DFT results

crystal, symmetry, case, functional, me* [m_e]
beryllium cadmium zinc selenide (BeCd₂ZnSe₄), No. 25, -, PBEsol, 0.11
lead tin titanium oxide (Pb₂SnTiO₆), No. 99, -, r2SCAN, 0.55
ordered GeS₀.₂₅Se₀.₇₅, No. 6, +1.2% equibiaxial strain in (001), LDA, 0.25
scandium lead tantalum oxide (ScPb₂TaO₆), No. 25, -, r2SCAN, 0.34